According to r2SCAN meta-GGA, Te substituting for Se (4-fold site) in La2Se3 (space group P21/m) (1 in 24) has a calculated largest spacing between adjacent energy levels near the Fermi level of 1.032 eV and a calculated E$_{gap}$ (HOMO-LUMO) of 1.032 eV. In experiments on undoped La2Se3 (I-43d), the band gap is 2.3 eV.
At the DFT (PBEsol) level, Hf$_{2}$CSb (space group P6$_{3}$/mmc) shows a volume of 17 Å³ per atom.